Calculated properties

Ca2YTaO6 [R3]
functional: r²SCAN
total magnetic moment per atom: 0.0 Bohr magnetons per atom

As2 Ba1 Si2 [P4_2mc, #105]
functional: HSE06
calculated smallest direct band-gap energy E_g,dir: 0.91 eV

Al2 B1 F3 O3 [R32, #155]
functional: HSE06
calculated band-gap energy: 9.0 eV

CsRhCl3 [Pm-3m]
functional: r2SCAN+rVV10
spin polarisation of the current along its most favourable direction: 0.0 %
largest altermagnetic band splitting: 0.00 eV
average AM spin splitting: 0.000 eV

B2 LuIr [Pm-3m, #221]
functional: r²SCAN
modulus of elasticity in shear: 51 GPa
elastic modulus: 139 GPa

Bi3 In1 Se8 Sn2 [C2/m, #12]
functional: r2SCAN+rVV10
average volume per atom: 28 Å³ per atom

Sb1 Ta1 Ti1 [I4/mmm, #139]
functional: PBE
mass per unit volume: 9.86 g cm⁻³
atomization energy per atom: 5.69 eV per atom
density of states at the Fermi level: 0.59 per eV per atom

ice XI (dihydrogen monoxide)
functional: HSE06
formation energy from the elements: -1.1 eV per atom
lab value: H2O (ice I (hexagonal), P63/mmc): formation enthalpy = -292.72 kJ/mol (273 K)